Simulation summary

Formula & System & Method & Result \\
\hline
the reactant complex of the gas-phase abstraction MoOF4 + H → MoOF3 + HF & doublet & ωB97X-D3(BJ) & entropy change from the isolated reactants at 298 K and 1 bar -40.8 J/(mol K); q$_{Hirshfeld}$ (first reactant fragment) 0.00 e; net spin population on the first reactant fragment 0.01 \\
product complex of the gas-phase ligand exchange MoO2(acac)2 + AlH3 → MoH(O)2(acac) + AlH2(acac) & singlet; acac: acetylacetonate & ωB97X-D3(BJ) (ωB97X-V for some structures) & entropy change from the isolated reactants at 298 K and 1 bar -154.7 J/(mol K) \\
reactant complex of the gas-phase reaction Si(CH3)2(N(CH3)2)2 + Si(OH)(NH2)3 → Si(CH3)2(N(CH3)2)(OSi(NH2)3) + HN(CH3)2 & singlet; second reactant: a molecular model of a silanol on nitride; surface modeled: silicon nitride & ωB97X-D3(BJ) & entropy change from the isolated reactants at 298 K and 1 bar -187.1 J/(mol K); q$_{Hirshfeld}$ (first reactant fragment) 0.09 e \\
GaH(C$_2$H$_5$)$_2$···AlH$_2$(C$_2$H$_5$) product complex formed by gas-phase ligand exchange between Ga(C$_2$H$_5$)$_3$ and AlH$_3$ & singlet & ωB97X-D3(BJ) & entropy change from the isolated reactants at 298 K and 1 bar -151.9 J/(mol K); additional inter-reactant Ga–Al bond distance 2.59 Å; MBO of the extra Ga–Al bond between the two reactants 0.34; additional inter-reactant Ga–H bond distance 1.77 Å; MBO of the extra Ga–H bond between the two reactants 0.42; q$_{Hirshfeld}$ (first reactant fragment) -0.01 e \\
the reactant complex of the gas-phase abstraction WCl6 + SiCl3 → WCl5 + SiCl4 & doublet & ωB97X-D3(BJ) & entropy change from the isolated reactants at 298 K and 1 bar -130.0 J/(mol K); q$_{Hirshfeld}$ (first reactant fragment) 0.01 e; net spin population on the first reactant fragment 0.00 \\
the product complex of the gas-phase ligand exchange Cu(iPr-amd) + Zn(C2H5)2 → Cu(C2H5) + Zn(iPr-amd)(C2H5) & singlet; iPr-amd: N,N'-diisopropylacetamidinate & ωB97X-D3(BJ) & entropy change from the isolated reactants at 298 K and 1 bar -213.9 J/(mol K); additional inter-reactant Cu–Zn bond distance 2.38 Å; MBO of the extra Cu–Zn bond between the two reactants 0.26; q$_{Hirshfeld}$ (first reactant fragment) 0.11 e \\
the reactant complex of the gas-phase reaction H2O + Si(O)(OSiH3)2 → Si(OH)2(OSiH3)2 & singlet; second reactant: a molecular model of a silanone, which is an Si=O; surface modeled: silica & ωB97X-D3(BJ) & entropy change from the isolated reactants at 298 K and 1 bar -139.3 J/(mol K); q$_{Hirshfeld}$ (first reactant fragment) 0.35 e \\
entrance complex for the InCl$_2$ + SiCl$_4$ abstraction channel of the gas-phase InCl$_3$ + SiCl$_3$ reaction & doublet & ωB97X-D3(BJ) & entropy change from the isolated reactants at 298 K and 1 bar -148.3 J/(mol K); additional inter-reactant In–Cl bond distance 2.66 Å; MBO of the extra In–Cl bond between the two reactants 0.32; q$_{Hirshfeld}$ (first reactant fragment) -0.16 e; net spin population on the first reactant fragment 0.08 \\
reactant complex of the gas-phase ligand exchange MoO2Cl2 + SiH3N(CH3)2 → MoO2(N(CH3)2)Cl + SiH3Cl & singlet & ωB97X-D3(BJ) & entropy change from the isolated reactants at 298 K and 1 bar -197.2 J/(mol K); q$_{Hirshfeld}$ (first reactant fragment) -0.20 e \\
the reactant complex of the gas-phase protolysis Si(CH3)3(N(CH3)2) + HCOOH → Si(CH3)3(OCHO) + HN(CH3)2 & singlet & ωB97X-D3(BJ) & entropy change from the isolated reactants at 298 K and 1 bar -166.3 J/(mol K); q$_{Hirshfeld}$ (first reactant fragment) 0.14 e \\
intermediate of the gas-phase protolysis Ti(N(CH3)2)3Cp + HCl → Ti(N(CH3)2)2CpCl + HN(CH3)2 & singlet, whose only reacting bonds are the old Ti-N and the new H-N, off the path & ωB97X-D3(BJ) & entropy change from the isolated reactants at 298 K and 1 bar -159.1 J/(mol K); q$_{Hirshfeld}$ (first reactant fragment) 0.48 e \\
intermediate in the gas-phase formation of Al(C$_2$H$_5$)(CH$_3$)$_2$ and Zn(C$_2$H$_5$)Cl from Al(CH$_3$)$_2$Cl and Zn(C$_2$H$_5$)$_2$ via ligand exchange & singlet, with both the old and the new bonds & ωB97X-D3(BJ) & entropy change from the isolated reactants at 298 K and 1 bar -177.9 J/(mol K); q$_{Hirshfeld}$ (first reactant fragment) -0.18 e \\
an intermediate of the gas-phase ligand exchange TiI4 + BH3 → TiHI3 + BH2I & singlet, with both the old and the new bonds & ωB97X-D3(BJ) & entropy change from the isolated reactants at 298 K and 1 bar -138.5 J/(mol K); additional inter-reactant Ti–B bond distance 2.23 Å; MBO of the extra Ti–B bond between the two reactants 0.51; additional inter-reactant Ti–H bond distance 1.95 Å; MBO of the extra Ti–H bond between the two reactants 0.26; q$_{Hirshfeld}$ (first reactant fragment) 0.12 e \\
the product complex of the gas-phase silylation Ti(N(CH3)2)2Cl2 + SiH4 → Ti(N(CH3)2)(SiH3)Cl2 + HN(CH3)2 & singlet & ωB97X-D3(BJ) & entropy change from the isolated reactants at 298 K and 1 bar -155.4 J/(mol K); q$_{Hirshfeld}$ (first reactant fragment) 0.00 e \\
reactant complex of the gas-phase reaction Si(CH3)2(N(CH3)2)2 + SiH3OH → Si(CH3)2(OSiH3)(N(CH3)2) + HN(CH3)2 & singlet; second reactant: a molecular model of a lone silanol, in its smallest model; surface modeled: silica & ωB97X-D3(BJ) & entropy change from the isolated reactants at 298 K and 1 bar -161.6 J/(mol K); q$_{Hirshfeld}$ (first reactant fragment) 0.15 e \\
reactant complex of the gas-phase reaction HfCp2Cl2 + C6H5OH → Hf(OC6H5)CpCl2 + CpH & singlet; second reactant: a molecular model of a phenolic hydroxyl; surface modeled: an oxidised carbon mask, or a resist & ωB97X-D3(BJ) & entropy change from the isolated reactants at 298 K and 1 bar -177.4 J/(mol K); q$_{Hirshfeld}$ (first reactant fragment) 0.03 e \\